First-principles data

Al3Sc5Y (space group P6_3/mcm, hexagonal) was studied in r²SCAN, where its net spin moment equals 0.23 μ_B/atom.
Within r2SCAN+rVV10, La6Bi3AsTe2 (space group C2/m) is found to have a volume of 34.3 Å3/atom.
Within r²SCAN, K4YPu3O12 (space group I4/mmm) is found to have a minimum Pu–O interatomic distance of 1.99 Å, a minimum Y–O interatomic distance of 2.25 Å and a minimum K–O interatomic distance of 3.01 Å.
Within r²SCAN, PdCaAs (space group I4_1md, tetragonal) is found to have a Drude plasma frequency of 3.84 eV, an rms Fermi velocity ⟨v_F²⟩^(1/2) of 6.12 ×10⁵ m/s, a resistivity–mean free path product (ρλ) of 20.7 ×10⁻¹⁶ Ω m², a min. plasma freq. of 3.48 eV, a largest principal value of ω_p of 4.00 eV and a ρλ product along the best axis of 18.5 ×10⁻¹⁶ Ω m².
TiMnS4 (space group P2/m, monoclinic) was studied in r2SCAN+rVV10, where its average spin moment per Mn atom including induced moments equals 3 μ_B.
Within r2SCAN+U, AgCuSe2O8 (space group P-1, triclinic) is found to have an avg. Bader vol. (Ag) of 15.9 Å³, an avg. Bader vol. (Cu) of 9.2 Å³, an avg. Bader vol. (Se) of 8.4 Å³ and an avg. Bader vol. (O) of 14.7 Å³.
TiCoBi2O6 (space group Pm, monoclinic) was studied in r2SCAN+U, where its volume equals 13.9 Å3/atom.
Within r²SCAN, Ba2Zn4In3Sn (space group P-4m2) is found to have an E_f of -0.40 eV/atom.
ZrZnIn (space group Amm2) was studied in r²SCAN, where its minimum Zn–In interatomic distance equals 2.85 Å, its minimum Zr–Zn interatomic distance equals 2.87 Å and its minimum Zr–In interatomic distance equals 2.98 Å.
Tl2Pb2USe6 (space group C2/m) was studied in r2SCAN+rVV10, where its E above hull equals 60 meV per atom, its cohesive energy equals 3.79 eV/atom, its ρ equals 7.32 g/cm³ and its energy of formation including the spin-orbit interaction equals -0.734 eV/atom.
Within r²SCAN, Ir3La2Ge (space group R-3m, rhombohedral) is found to have a L* of 78, a CIELAB red-green coordinate a* of 1, a b* value of 2 and a CIE 1976 a,b chroma of 2.
RuMgEuH6 (space group F-43m, cubic) was studied in r²SCAN, where its on-site magnetic moment m_Eu equals 6.64 μ_B.
ordered In0.75Al0.25Sb (space group I-42m, tetragonal) was studied in r2SCAN + spin-orbit coupling, where its valence-band split-off energy equals 0.71 eV, its spin-orbit-induced spin splitting in the valence band equals 0.00 meV, its spin splitting Δ_CB equals 0.00 meV and its spin-splitting parameter α of the conduction band equals 0.06 eV Å.
Within r²SCAN, Ru2LaAs2 (space group P4/nmm, tetragonal) is found to have an imaginary part of the interband dielectric function at 0.5 eV of 42, an imaginary part of the interband dielectric function at 0.75 eV of 33, an imaginary part of the interband dielectric function at 1 eV of 30, an imaginary part of the interband dielectric function at 1.25 eV of 21, an imaginary part of the interband dielectric function at 1.5 eV of 20 and an imaginary part of the interband dielectric function at 2 eV of 18.
Within r2SCAN+U, CuNa4O3 (space group Cc, monoclinic) is found to have a volume of 14.4 Å3/atom.
FrBrF4 (space group Immm, orthorhombic) was studied in HSE06, where its calculated band gap equals 5.15 eV.